Computed values

compound & space group & theory & result & measured \\
\hline
NaTa$_{7}$Nb$_{2}$C$_{9}$ & #123 & DFT-r2SCAN & modulus of rigidity 127 GPa; modulus of elasticity in tension 316 GPa & - \\
rhombohedral barium titanate & #160 & DFT-r2SCAN & theoretical density 5.94 g/cm^3; formation energy ΔE$_{cp}$ relative to the most competing phases -41 meV per atom; cohesive energy E$_{c}$ 6.46 eV atom⁻¹ & BaTiO3 (P4mm): density = 5.9 g/cm³ (single crystal, given as specific gravity) \\
ScNi$_{4}$Si & #194 & DFT-r2SCAN & incompressibility 180 GPa & - \\
Sc$_{10}$C$_{3}$O$_{8}$ & #166 & DFT-r2SCAN & elongation ratio of the Wulff shape 1; ECS sphericity 0.60; 5 nm particle formation energy -2.610 eV atom⁻¹ & - \\
V5B6 & Cmmm & DFT-r2SCAN & magnetic moment 0.00 μB per atom & - \\
TiCoRh$_{2}$(101) surface & #123 & DFT-r2SCAN & surface energy per unit area 2.46 J m⁻² & - \\
Mn$_{2}$FeGa$_{2}$Al & #65 & DFT-r2SCAN & volume 13.6 Å3/atom & - \\
SrGaAlSiO6 & P21/c & DFT-HSE06 & calculated VBM–CBM gap 5.97 eV & - \\
ZnAl$_{26}$As$_{26}$Te & #216 & r2SCANh & volume 23.0 Å3/atom & - \\
Ba$_{2}$Nb$_{4}$O$_{6}$N & #139 & DFT-r2SCAN & magnetic moment 0.00 μB per atom & - \\
W2ReAl2 & Cmmm & DFT-r2SCAN & modulus of rigidity 128 GPa; modulus of elasticity in tension 325 GPa & - \\
Zr$_{6}$CuAu$_{2}$(10$\bar{1}$0) surface & #189 & DFT-r2SCAN & surface energy per unit area 1.61 J m⁻² & - \\